Calculated properties

| Formula | System | Functional | Bader charge of the reacting Ti atom at the transition state [e] | Bader charge of the reacting N atom at the transition state [e] | Bader charge of the reacting Mo atom at the transition state [e] | Bader charge of the reacting Cl atom at the transition state [e] |
|---|---|---|---|---|---|---|
| clean (100) surface of TiN | reaction [C2H2N3]* + MoO2Cl2 → Cl* + [C2H2N3]MoO2Cl* at a full inhibitor layer of 1,2,4-triazole (bound by triazole → C2H2N3* + ½ H2; 5.6 per nm²), less one molecule per cell,, surface cell area 1.78 nm² | r²SCAN+rVV10 | 1.93 | -0.85 | 2.27 | -0.63 |